formula; case; theory; remark; result
gaseous ZnMe(iBu); name: isobutyl(methyl)zinc; binary-encounter-Bethe (BEB) theory on G0W0 levels//ωB97X-D3(BJ); this method missed its lab check; total electron-impact ionization cross section at the peak 18.2 Å²
gaseous AlCl(SMe); name: chloro(methanethiolato)aluminium; binary-encounter-Bethe (BEB) theory on G0W0 levels//ωB97X-D3(BJ); this method missed its lab check; total electron-impact ionization cross section at the peak 14.0 Å²
gaseous Ni(allyl)2; name: bis(allyl)nickel; binary-encounter-Bethe (BEB) theory on G0W0 levels//ωB97X-D3(BJ); not checked against measurements; "total electron-impact ionization cross section at the peak 21.3 Å²; peak position of the electron-impact ionization cross section 77 eV"
gaseous GaMe(NCO); name: (isocyanato)(methyl)gallium; binary-encounter-Bethe (BEB) theory on Hartree-Fock orbitals with an ωB97M-V threshold; this method missed its lab check; total electron-impact ionization cross section at the peak 9.88 Å²